DFT results

Q: What does mBEEF give for BaCaMg4Bi4 in Cmme?
A: The calculated bandgap is 0.19 eV.

Q: What does N12 give for Pd6TlSb in P4/mmm?
A: The calculated bandgap is 0.00 eV.